Simulation summary

Task: estimate the rev-vdW-DF2 result for GaAlNBi (Pmn21).
Answer: volume 20 Å³ per atom

Q: What does SCAN give for ScLuO3 (R-3c, rhombohedral)?
A: The theoretical smallest direct gap is 3.470 eV.

Q: What does rev-vdW-DF2 give for LiH3N3C3Se3Cl (R3m, rhombohedral) (under 8 GPa)?
A: The volume is 14 Å³ per atom.

Q: What does PET-OMat-S (machine-learned potential) give for InAg2Sb (P21/m, monoclinic)?
A: The volume is 23 Å³ per atom.

Task: estimate the r2SCAN result for Nb2TiMo (P4/mmm) (+1% uniaxial strain along [001], other dimensions held).
Answer: mean distance to the nearest neighbour 2.794 Å, shortest distance from Ti to its first shell of neighbours 2.881 Å and longest distance from Ti to its first shell of neighbours 3.347 Å

Task: estimate the HSE06 result for Ru3CoNiAl5 (P4mm, tetragonal) (under 4 GPa).
Answer: density of states within about 0.2 eV of the Fermi level 0.288 states/eV per atom

Task: estimate the r²SCAN+D3(BJ) result for C3S8 (P-1, triclinic) (under 6 GPa) (remark: without LO-TO splitting).
Answer: highest zone-center phonon 1462 cm⁻¹

Task: estimate the MS0 result for an isolated sheet of Sn2NbS6.
Answer: work function 5.7 eV

Q: What does PBEsol give for MnPd8 (I4/mmm, tetragonal) (-0.5% (110) biaxial strain)?
A: The magnetic moment is 0.6 μB per atom.

Q: What does HISS give for CF3I (Cmce) (at 1.5 GPa)?
A: The theoretical smallest direct gap is 5.045 eV and the hole mass (harmonic mean over directions) is 1.386 m_e.

Task: estimate the r2SCAN result for MgBeMn2Te4 (Cm, monoclinic) (under uniaxial strain of +4.5% in the [010] direction).
Answer: hole mass (harmonic mean over directions) 0.711 m_e and largest spin moment on one atom 4.368 μB

Q: What does HSE06 give for MgZnCo4S8 (F-43m)?
A: The volume is 16 Å³ per atom.

Task: estimate the PBEsol result for In5Al3PSb7 (Pmm2) (on the lattice of Ga5Al3PSb7).
Answer: theoretical band gap 0.3 eV

Q: What does AM05 give for BeHg3Se2Te2 (Pmm2, orthorhombic)?
A: The theoretical band gap is 0.0 eV.

Q: What does HSE06 give for NpRu2Si2 (I4/mmm)?
A: The theoretical band gap is 0.0 eV.

Task: estimate the PBEsol result for Hf6CuTeSe (P-6, hexagonal).
Answer: density of states within about 0.2 eV of the Fermi level 0.501 states/eV per atom

Task: estimate the WC result for BaTiS4 (C2/c, monoclinic) (remark: doubtful).
Answer: electron effective mass 2.54 electron masses

Task: estimate the optPBE-vdW result for MnBr3 (manganese(III) bromide) (R-3, rhombohedral) (AFM, alternating (0001) planes).
Answer: magnetic moment 0.0 μB per atom

Task: estimate the HSE06+D3 result for monoclinic benzene (C6H6) (P21/c) (-3% biaxial strain in the (001) plane).
Answer: electron effective mass 1.51 electron masses

Task: estimate the HSE06 result for LaCrH6 (R-3m, rhombohedral) (remark: not the ground state).
Answer: bulk modulus 60 GPa

Task: estimate the PBEsol result for Sn2Te5 (C2/m, monoclinic).
Answer: volume 33 Å³ per atom

Q: What does PBEsol+DMFT give for VWTi2C4 (R-3m, rhombohedral)?
A: The largest lasting moment of a d shell in the paramagnet is 0.118 μB, the largest instantaneous moment of a d shell is 1.729 μB and the mass enhancement of the quasiparticles is 1.098.

Q: What does HSE06 give for PbHg3Te4 (Amm2) (Imm2 order) (remark: doubtful: a label or description may not fit the structure that was computed)?
A: The theoretical band gap is 0.0 eV.

Q: What does DD-r²SCANH give for RbAgSiCl6 (P312, trigonal) (under 2 GPa)?
A: The theoretical smallest direct gap is 6.091 eV and the median energy of the optical transitions is 13.23 eV.